Calculated properties

Q: What does DFT-PBEsol give for ordered Al1.5In0.5O3 (#7) (remark: doubtful: it includes the strain energy of another functional's geometry)?
A: The excess enthalpy over a mechanical mixture of Pbcn In2O3 and Pbcn Al2O3 is 25.88 meV/atom.